## Li₂CoP₂O₇ (space group C2/c)
r²SCAN+U results
net magnetic moment: 0.00 μB/atom

## FeCo₄Ir₁₅ (space group P4/mmm)
r2SCAN meta-GGA results
mean Bader basin volume (Fe): 8.9 Å³
mean Bader basin volume (Co): 9.2 Å³
mean Bader basin volume (Ir): 15.1 Å³

## MnGaBrCl₄ (space group C2/m)
r²SCAN+U+rVV10 results
mean electron effective mass: 0.61 m_e

## Ba2Ag3Ge (space group Pmm2)
r2SCAN meta-GGA results
reflectance (450 nm): 47 %
reflectance (550 nm): 52 %
reflectance (633 nm): 52 %
reflectance (650 nm): 52 %